HSE12s run on Ba3Sr [Cmcm] finished: N(E) within ~0.2 eV of EF = 1.160 states/eV per atom
HSE run on CrPO₄F [C2/c, #15] (remark: doubtful) finished: calculated widest gap in the density of states around EF = 1.308 eV